DFT results

We ran r2SCAN+D3(BJ) on monoclinic Ba2O5Sc2 (C2/m, no. 12) (remark: doubtful: it includes the strain energy of another functional's geometry) and found that its E_f is -3.4 eV per atom.